DFT results

crystal  system  functional  remark  ground-state intrinsic atomic orbital charge q_IAO of C [e]
nitrided SiO2/4H-SiC (polar faces)  C atom (bonded to 1 C at 1.67 Å and 4 Si at 1.78 to 1.89 Å; 1.7 Å from the defect's centre; 1.7 Å into the 4H-SiC from the interface at the Si face (0001) of 4H-SiC) at a C dangling bond (backed by three Si, a C adatom over a second-layer C) (charge +1; at the interface at the Si face (0001) of 4H-SiC) in a stack  HSE06  one small model of the interface  -0.93